Calculated properties

interstitial H near the interface of amorphous Al2O3 on amorphous SiO2, 0.7 Å into the amorphous SiO2 from interface 1, bonded to 1 O at charge +1, bonded to 2 Al at charge -1 | DFT-HSE06 (remark: one site in one model; shallow levels aren't counted; its depth differs with its charge) | stable charge with the Fermi level at the VBM of amorphous Al2O3: 1 e | stable charge with the Fermi level at the CBM of amorphous Al2O3: -1 e